First-principles data

With DFT (PBE), we obtain for ordered In0.2Sc0.8N (space group R3m) a CBM effective mass of 0.34 m_0.

Calculations on Na4SnO3 (space group Cc) ((100) in-plane biaxial strain of -2.4%) with PBEsol+D3(BJ) yield a CBM effective mass of 1.54 m_0.

With PBE+D3(BJ), we obtain for Ga4TeSeS2 (space group P3m1) (remark: doubtful: the gap is so narrow that the bands may be inverted) a CBM effective mass of 0.15 m_0.

Calculations on a freestanding sheet of ordered Hf0.5Zr0.5Se2 (uniaxially strained by +3% along a shortest lattice vector) with DFT-LDA (remark: doubtful: the gap is so narrow that the bands may be inverted) yield a CBM effective mass of 0.28 m_0.

With DFT (PBEsol), we obtain for CaCd2P2 (space group P-3m1) (external pressure of 3 GPa) a CBM effective mass of 0.14 m_0.

Calculations on KMgSb (space group P4/nmm) ((110) in-plane biaxial strain of -3%) with DFT-LDA yield a CBM effective mass of 0.27 m_0.

Calculations on Ga4Al4Sb3As5 (space group Pm) with RPBE (remark: doubtful: the gap is so narrow that the bands may be inverted) yield a CBM effective mass of 0.08 m_0.

Calculations on ordered In1.5Al0.5O3 (space group R3) ((10-10) in-plane biaxial strain of +1.2%) with DFT (PBE) yield a CBM effective mass of 0.19 m_0.

Experiment gives unstrained SnO2 (P42/mnm) an electron mass of 0.3 m_e (density-of-states). With DFT (PBEsol), we obtain for anatase-type SnO2 ((001) in-plane biaxial strain of +2.4%) a CBM effective mass of 0.23 m_0.

As measured, unstrained TiO2 (anatase, I41/amd) has an electron mass of 1 m_e (single crystal). With GFN1-xTB (tight binding), we obtain for TiO2(B) (space group C2/m) (+2.4% biaxial strain in the (001) plane, other dimensions held) (remark: doubtful) a CBM effective mass of 2.80 m_0.

Calculations on AlIn2Ga3N6 (space group Cm) (+1% uniaxial strain along [100]) with GLLB-SC yield a CBM effective mass of 0.16 m_0.

Calculations on NaLi2Sc3N3Cl3 (space group Cm) with DFT (PBEsol) (remark: doubtful) yield a CBM effective mass of 0.90 m_0.

Calculations on ZrNCl (space group R-3m) ((0001) in-plane biaxial strain of -3%) with r2SCAN meta-GGA yield a CBM effective mass of 0.74 m_0.

Calculations on Mg5HgS6 (space group P3m1) with DFT (PBEsol) yield a CBM effective mass of 0.24 m_0.

Calculations on ScInGa2O6 (space group R3) ((0001) in-plane biaxial strain of +0.75%) with r2SCAN meta-GGA yield a CBM effective mass of 0.30 m_0.

With LAK, we obtain for KNaZn2F6 (space group Fm-3m) (+1.5% strain applied along the [001] axis) a CBM effective mass of 0.47 m_0.